We ran r2SCAN+rVV10 on a random alloy of SnO₀.₂₅₆S₁.₇₄₄ (P3̄m1) and found that its volume is 22.4 Å^3/atom.